crystal	symmetry	case	method	remark	result	experiment
Zn3Pt4Ta	#123	Ga dopant on a Zn site (GaZn) (site 2 of 2), 8.33% Ga	r2SCAN+SOC	-	N(E) within ~0.4 eV of E_F 0.324 states/eV per atom	-
PtIn5	I4/mcm	-	DFT-PBEsol	-	N(E) within ~0.4 eV of E_F 0.288 states/eV per atom	-
Bi3Sc6Te2S	#12	-	PET-MAD-S 1.6 (machine-learned potential)	-	G_Hill 37.50 GPa; modulus of elasticity (Hill average) 93.69 GPa; maximum zone-centre phonon frequency ω_max of the modelled cell 272.9 cm⁻¹; enthalpy of mixing ΔH_mix from the R-3m end members Sc2BiTe and Sc2BiS 9.968 meV/atom; isotropic Poisson ratio (VRH) 0.249; longitudinal sound velocity v_l (polycrystalline) 4.121 km/s	-
Al4Cu	#166	(10-11) face, 12.1 Å film	DFT (LDA)	doubtful: it includes the strain energy of another functional's geometry	surface energy per unit area 1.1 J m⁻²	-
MgGeO3	#11	ultrathin sheet, 1 layer	r2SCAN+D3(BJ)	-	ionization energy 8.4 eV	-
Zn2CaSi2	#139	(100) face, 4.2 Å film	DFT (LDA)	-	work function Φ 3.7 eV	-
Mg2CaS3	#71	neutral Cu interstitial (Cu_i), 30-atom cell	SCAN+rVV10	-	calculated max. energy gap near E_F 3.260 eV; calculated E_LUMO − E_HOMO 0.000 eV	-
SiSTe	#14	-	LAK	-	effective mass of electrons 0.74 m_e	-
In3AuBa	#107	neutral Au self-interstitial (Au_i), 25-atom cell, from the pure elements	WC	doubtful: it includes the strain energy of another functional's geometry	ΔE_f 0.6 eV	-
stannite CdAg2GeSe4	-	(100) face, 14.7 Å film	DFT-r2SCAN	-	surface energy per unit area 0.5 J m⁻²	-
L12 Ag3Au	-	-	DFT-PBEsol	-	average volume per atom 17 Å³/atom	-
Pt2ZrS2Se4	#8	Sb dopant on a S site (SbS) (next to 1 Pt and 2 Zr), 25% Sb	HSE06+D3(BJ)	-	calculated max. energy gap near E_F 0.234 eV; calculated E_LUMO − E_HOMO 0.000 eV	-
Zr3SSe4Te	#156	neutral Te vacancy (VTe), 36-atom cell, from the pure elements	r2SCAN+D3(BJ)	-	ΔE_f 3.0 eV	-
IrBaO3	#186	-	DFT-PBEsol	-	heat of formation -1.7 eV per atom	-
Sn2GeSi9	#25	-	DFT-r2SCAN	-	cell length a 3.989 Å; lattice constant b 3.992 Å; unit-cell parameter c 16.99 Å	-
Fe3Pt	I4/mmm	-	HISS	doubtful: the run may have ended in a false, metastable or unconverged electronic or spin state	net magnetization 2.5 Bohr magnetons per atom	Fe3Pt (Cu3Au (L1_2) type, ordered, Pm-3m): saturation moment per atom 2.2 μB (extrapolated to 0 K, magnetization)
Ti4Zr3HfN4	#6	C dopant on a N site (CN) (next to 5 Ti and 1 Zr), 1 in 8	DFT-HSE06	-	N(E) within ~0.4 eV of E_F 0.341 states/eV per atom	-
AgAu4Mn	#123	Ni dopant on a Mn site (NiMn), 1 in 4	DFT-r2SCAN	not the ground state	cell length a 3.381 Å; unit-cell parameter c 8.947 Å; doped-site bond distance d_avg, averaged over the 10 nearest neighbours 2.781 Å; relative change in mean atomic volume -1.288 %	-
GaBAs2	Fmm2	neutral As-on-Ga antisite (site 2 of 2), 32-atom cell, from the pure elements	DFT-PBEsol	-	ΔE_f 1.7 eV	-
In6Te2SeS12	#87	-	LMBJ	-	hole effective mass (harmonic mean over directions) 2.530 m_e	-
ZnAgTe2	#122	(110) face, 6.6 Å film	vdW-DF2	doubtful: it includes the strain energy of another functional's geometry	surface energy per unit area 0.3 J m⁻²	-
SnSe	-	Sb substituting for Sn in a sheet, 1 in 18	DFT-PBEsol	-	cell length a 4.236 Å; distance between the outermost atomic planes 2.801 Å; doped-site bond distance d_avg, averaged over the 5 nearest neighbours 2.899 Å; relative change in area per atom 0.177 %	-
BaPd3Ga4	P4/mmm	-	DFT-r2SCAN	-	cell length a 4.396 Å; unit-cell parameter c 8.278 Å	-
Al2CuPd2Y3Mg	#38	neutral Y vacancy (VY) (site 2 of 2), 36-atom cell, from the pure elements	DFT-HSE06	doubtful: it includes the strain energy of another functional's geometry	ΔE_f 3.2 eV	-
Zn2CdBeS4	#160	neutral Cu interstitial (Cu_i), 32-atom cell, from the pure elements	DFT-PBEsol	-	ΔE_f 2.5 eV	-
Al4Ga2AsSb5	#5	neutral Al vacancy (VAl) (next to 4 Sb), 36-atom cell	DFT-PBEsol	-	calculated max. energy gap near E_F 0.325 eV; calculated E_LUMO − E_HOMO 0.000 eV	-
SnGe3Si10	R3m	neutral Si vacancy (site 4 of 10), 42-atom cell	DFT-r2SCAN	-	N(E) within ~0.4 eV of E_F 0.134 states/eV per atom	-
SnGeSi4	#119	-	DFT-HSE06	-	cell length a 3.995 Å; unit-cell parameter c 17.05 Å; calculated density 3.705 g/cm3; mean NN distance 2.418 Å; d_min (non-H atoms only) 2.383 Å	-
Cu3Au-type Pt3Mn	-	As dopant on a Mn site (AsMn), 1 in 8	DFT (LDA)	-	N(E) within ~0.4 eV of E_F 0.864 states/eV per atom; spin polarization near the Fermi level 30.99 %; total spin magnetic moment of the cell 29.53 μB; largest atomic spin magnetic moment 3.644 μB	-
PtFe	#12	(100) face, 4.3 Å film	vdW-DF2	-	net magnetization 1.7 Bohr magnetons per atom	-
Al6Cu3Ni2Co	#65	Pt dopant on a Ni site (PtNi), 1 in 4	DFT-HSE06	doubtful	energy of substitution -0.9 eV	-
BiZrHf	#107	(110) face, 10.6 Å film	DFT-PBEsol	-	surface energy per unit area 1.3 J m⁻²	-